Calculated properties

1. bare GaAs(110), C atom (in C4H10Ga; bonded to 3 H and C; one of 2 alike) of reacted GaEt3 (split into C4H10Ga (on As) and C2H5 (on Ga)), coverage 0.74 per nm²: PBEsol ΔSCF on r2SCAN+rVV10 geometries (remark: not checked against measurements; other products may be lower) carbon 1s core-electron binding energy shift (ΔCEBE) relative to the C site bonded to 3 H and one C in gaseous Ga(C2H5)3 -0.92 eV
2. pristine (10-10) facet of β-phase Si3N4, C atom (bonded to H and 2 C; one of 5 alike) of intact adsorbed aniline, coverage 0.76 per nm²: PBEsol ΔSCF on r2SCAN+rVV10 geometries (remark: not checked against measurements; at best metastable, as a reacted form is lower; a bond of the surface opens; less sure, as electrons probably drifted into a level that the hole pulls down) core-electron binding-energy shift of C 1s relative to C bonded to H and 2 C in aniline vapour, averaged over 5 such atoms 1.46 eV
3. pristine Ta(110), C atom (in C2H5; bonded to 2 H and C, and to 3 Ta of the surface) of reacted ZnEt2 (split into C2H5Zn (on Ta) and C2H5 (on Ta)), coverage 0.81 per nm²: RPBE ΔSCF on r2SCAN+rVV10 geometries (remark: not checked against measurements; other products may be lower) core-level C 1s binding-energy shift (relative to C bonded to 2 H, C and Zn in gaseous ZnEt2, after adding the adsorbate-free surface's work function) -0.19 eV
4. a-SiO2 with OH coverage of 4.1 nm⁻², C atom (in a molecule with no bond to the surface; bonded to N and 3 C) of intact adsorbed tBuNH2, coverage 0.69 per nm²: r2SCAN ΔSCF on r2SCAN+rVV10 geometries (remark: not checked against measurements; one small patch, and a learned potential made the glass; the surface is metastable, as it has a lower form; at best metastable, as a reacted form is lower) core-level C 1s binding-energy shift (relative to C bonded to N and 3 C in gaseous tBuNH2) -0.03 eV, initial-state part of the C 1s shift (relative to C bonded to N and 3 C in gaseous tBuNH2) 0.69 eV, final-state (screening) part of the C 1s shift (relative to C bonded to N and 3 C in gaseous tBuNH2) -0.72 eV
5. pristine Cu(111), C atom (bonded to H and 2 C; one of 3 alike) of intact adsorbed benzaldehyde, coverage 1.14 per nm²: RPBE ΔSCF on r2SCAN+rVV10 geometries (remark: not checked against measurements) core-level C 1s binding-energy shift (relative to C bonded to H and 2 C in gaseous benzaldehyde, a mean over 3 such atoms, after adding the adsorbate-free surface's work function) -1.72 eV
6. pristine Ru(0001), C atom (bonded to 3 H and C, and to Ru of the surface) of intact adsorbed Mo(NtBu)2(NMe2)2, coverage 0.63 per nm²: r2SCAN ΔSCF on r2SCAN+rVV10 geometries (remark: not checked against measurements; partly dissociated, with a bond stretched by over 18%) core-level C 1s binding-energy shift (relative to C bonded to 3 H and C in gaseous Mo(NtBu)2(NMe2)2, after adding the adsorbate-free surface's work function) -0.51 eV, initial-state part of the C 1s shift (relative to C bonded to 3 H and C in gaseous Mo(NtBu)2(NMe2)2, after adding the adsorbate-free surface's work function) 1.98 eV, final-state (screening) part of the C 1s shift (relative to C bonded to 3 H and C in gaseous Mo(NtBu)2(NMe2)2, after adding the adsorbate-free surface's work function) -2.49 eV
7. pristine Cu2O(111), C atom (bonded to 3 H and C) of intact adsorbed acetic acid, coverage 0.81 per nm²: HSE06 ΔSCF on r2SCAN+rVV10 geometries (remark: not checked against measurements; another termination may be more stable; the surface is metastable, as it has a lower form; includes a rearrangement of the slab; less sure, as electrons probably drifted into a level that the hole pulls down) BE(C 1s) − BE(C 1s, C bonded to 3 H and C in AcOH gas) -0.33 eV
8. pristine Al(111), C atom (bonded to 3 H and N; one of 8 alike) of intact adsorbed Ti(NMe2)4, coverage 0.91 per nm²: PBEsol ΔSCF on r2SCAN+rVV10 geometries (remark: not checked against measurements; partly dissociated, with a bond stretched by over 18%) core-level C 1s binding-energy shift (relative to C bonded to 3 H and N in gaseous Ti(NMe2)4, a mean over 8 such atoms, after adding the adsorbate-free surface's work function) -0.97 eV
9. Al2O3(0001) (α phase, clean surface), C atom (bonded to O and S, and to O of the surface) of intact adsorbed COS, coverage 0.73 per nm²: HSE06 ΔSCF on r2SCAN+rVV10 geometries (remark: not checked against measurements; less sure, as electrons probably drifted into a level that the hole pulls down) C 1s binding energy shift relative to C bonded to O and S in gas-phase COS -0.84 eV
10. hydroxylated anatase TiO2(001) surface (4.7 terminal OH/nm²), C atom (in C6H15O3Ti; bonded to 2 H, O and C; one of 3 alike) of the adsorbed product of the step O-H* + Ti(OEt)4 → O-Ti(OEt)3* + EtOH, coverage 0.78 per nm²: HSE06 ΔSCF on r2SCAN+rVV10 geometries (remark: not checked against measurements; the real surface's full reconstruction is left out; the product may have lower forms) core-level C 1s binding-energy shift (relative to C bonded to 2 H, O and C in gaseous Ti(OEt)4) -0.01 eV
11. bare Ge(100), with buckled dimers (p(2×2)), C atom (bonded to 2 F and C, and to Ge of the surface; C-F 1.36 to 1.37 Å, C-C 1.50 Å, C-surface Ge 2.03 Å) of intact adsorbed hexafluorobutadiene, coverage 0.78 per nm²: r2SCAN ΔSCF on r2SCAN+rVV10 geometries (remark: not checked against measurements) BE(C 1s) − BE(C 1s, C bonded to 2 F and C in C4F6 gas) -2.63 eV, initial-state C 1s CLS vs. C with 2 F and one C as nearest neighbors in C4F6 vapor -0.40 eV, C 1s final-state shift vs. C with 2 F and one C as nearest neighbors in C4F6 vapor -2.23 eV
12. amorphous HfO2 surface with F at an areal density of 6.7 atoms/nm², C atom (bonded to 2 H, C and Zn) of intact adsorbed ZnEt2, coverage 0.84 per nm²: HSE06 ΔSCF on r2SCAN+rVV10 geometries (remark: not checked against measurements; one small patch, and a learned potential made the glass; the surface is metastable, as it has a lower form; a bond of the surface opens) C 1s CLS relative to C bonded to 2 H, C and Zn in gas-phase DEZ -0.26 eV
13. pristine Mo(110), C atom (bonded to 3 H and C; one of 8 alike) of intact adsorbed Hf(OiPr)4, coverage 0.65 per nm²: PBEsol ΔSCF on r2SCAN+rVV10 geometries (remark: not checked against measurements) core-level C 1s binding-energy shift (relative to C bonded to 3 H and C in gaseous Hf(OiPr)4, after adding the adsorbate-free surface's work function) -0.65 eV
14. clean Si(100)-p(2×2) with buckled dimers, C atom (bonded to H and 2 C; one of 3 alike) of intact adsorbed aniline, coverage 0.85 per nm²: r2SCAN ΔSCF on r2SCAN+rVV10 geometries (remark: not checked against measurements; less sure, as electrons probably drifted into a level that the hole pulls down) core-electron binding-energy shift of C 1s relative to C bonded to H and 2 C in aniline vapour, averaged over 3 such atoms -0.30 eV, final-state (screening) part of the C 1s shift (relative to C bonded to H and 2 C in gaseous aniline, a mean over 3 such atoms) -1.83 eV
15. p(2×2)-O/Ir(111) (0.25 ML, fcc hollow), C atom (bonded to 3 H and N; one of 4 alike) of intact adsorbed SiH2(NMe2)2, coverage 0.98 per nm²: r2SCAN ΔSCF on r2SCAN+rVV10 geometries (remark: not checked against measurements; at best metastable, as a reacted form is lower) core-level C 1s binding-energy shift (relative to C bonded to 3 H and N in gaseous SiH2(NMe2)2, after adding the adsorbate-free surface's work function) -0.28 eV, initial-state part of the C 1s shift (relative to C bonded to 3 H and N in gaseous SiH2(NMe2)2, after adding the adsorbate-free surface's work function) 1.46 eV, final-state (screening) part of the C 1s shift (relative to C bonded to 3 H and N in gaseous SiH2(NMe2)2, after adding the adsorbate-free surface's work function) -1.74 eV
16. fluorinated wurtzite ZnO(10-10), with 11.9 F per nm², C atom (in C2H6In; bonded to 3 H and In; C-In 2.13 Å) of reacted InMe3 (split into C2H6In (on F and O) and CH3 (on Zn)), coverage 0.75 per nm²: HSE06 ΔSCF on r2SCAN+rVV10 geometries (remark: not checked against measurements; the surface is metastable, as it has a lower form; other products may be lower) C 1s core-level shift (CLS) referenced to C with 3 H and one In as bonded neighbors in the free TMIn molecule 0.66 eV
17. pristine Rh(111), C atom (bonded to 3 H and Pt; one of 2 alike) of intact adsorbed Pt(MeCp)Me3, coverage 1.01 per nm²: PBEsol ΔSCF on r2SCAN+rVV10 geometries (remark: not checked against measurements; partly dissociated, with a bond stretched by over 18%) C 1s binding energy plus the adsorbate-free surface's work function, minus the 1s binding energy of C bonded to 3 H and Pt in gas-phase Pt(MeCp)Me3 -0.85 eV
18. carbon (C) (#227), V_C–S_C complex, charge -2, atom: C with 3 C at 1.51 to 1.52 Å and 1 S at 2.00 Å, 2.0 Å from the defect: PBEsol ΔSCF on r2SCAN geometries (remark: such values missed their lab check; one k-point can split like atoms by about 0.3 eV) C 1s core-level shift (CLS) referenced to the ideal bulk crystal -3.33 eV
19. pristine (010) facet of β-phase Ga2O3, C atom (bonded to O and 2 C) of intact adsorbed acetylacetone (enol), coverage 0.73 per nm²: r2SCAN ΔSCF on r2SCAN+rVV10 geometries (remark: not checked against measurements; the surface is metastable, as it has a lower form; at best metastable, as a reacted form is lower; a bond of the surface opens; less sure, as electrons probably drifted into a level that the hole pulls down) ΔBE(C 1s) vs. C bound to O and 2 C in Hacac(g), with bonds of 1.25, 1.43 and 1.50 Å to heavy atoms -0.03 eV, final-state (screening) part of the C 1s shift (relative to C bonded to O and 2 C in gaseous Hacac, 1.25, 1.43 and 1.50 Å from its heavy neighbours) -1.70 eV
20. pristine W(110), C atom (bonded to 3 H and N; one of 9 alike) of intact adsorbed Ta(NMe2)5, coverage 0.88 per nm²: PBEsol ΔSCF on r2SCAN+rVV10 geometries (remark: not checked against measurements; partly dissociated, with a bond stretched by over 18%; at best metastable, as a reacted form is lower) C 1s BE shift (adsorbate-free surface WF added, ref. C bonded to 3 H and N in PDMAT gas) -0.58 eV
21. pristine AlN(10-10), C atom (in C6H18N3Ti; bonded to 3 H and N; C-N 1.47 Å; one of 5 alike) of the adsorbed product of the step Ti(NMe2)4 → Ti(NMe2)3* + NMe2*, coverage 1.08 per nm²: PBEsol ΔSCF on r2SCAN+rVV10 geometries (remark: not checked against measurements; the product may have lower forms) shift of the C 1s binding energy relative to C bonded to 3 H and N in gaseous Ti(NMe2)4, mean over 8 alike atoms -0.04 eV
22. TiN(111) slab capped by a complete layer of NH in place of the next N plane, C atom (in C4H10AlO; bonded to 3 H and Al) of the adsorbed product of the step N-H* + AlMe2(OiPr) → N-AlMe(OiPr)* + CH4, coverage 1.08 per nm²: PBEsol ΔSCF on r2SCAN+rVV10 geometries (remark: not checked against measurements; an idealized termination; the product may have lower forms; the hole is probably overscreened in this small cell) C 1s CLS (reference: C bonded to 3 H and Al in gas-phase Al(CH3)2(OiPr), work function φ of the adsorbate-free surface added) -2.89 eV
23. pristine GaN(10-10), C atom (in C2H5; bonded to 3 H and C; 2.4 Å above the adsorbate-free surface's top heavy atom) of reacted AlEt3 (split into C2H5Al (on Ga and N) and 2 × C2H5 (on Ga)), coverage 1.01 per nm²: r2SCAN ΔSCF on r2SCAN+rVV10 geometries (remark: not checked against measurements; other products may be lower) C 1s XPS chemical shift vs. C bonded to 3 H and one C in gaseous triethylaluminium -0.85 eV, initial-state part of the C 1s binding-energy shift relative to C bonded to 3 H and C in gas-phase AlEt3 0.69 eV, ΔEFS(C 1s) relative to C bonded to 3 H and C in gaseous Al(C2H5)3 -1.54 eV
24. Si0.5Ge0.5(100)-(2×1) slab whose dimer atoms each carry one H, C atom (in C12H15Ru; bonded to H and 2 C; one of 3 alike) of reacted (benzene)(1,3-cyclohexadiene)ruthenium (turned into C12H15Ru (with H from the slab, on Si)), coverage 0.82 per nm²: PBEsol ΔSCF on r2SCAN+rVV10 geometries (remark: not checked against measurements; one random arrangement of the alloy; other products may be lower; less sure, as electrons probably drifted into a level that the hole pulls down) core-level C 1s binding-energy shift (relative to C bonded to H, 2 C and Ru in gaseous Ru(C6H6)(chd), a mean over 6 such atoms) -0.97 eV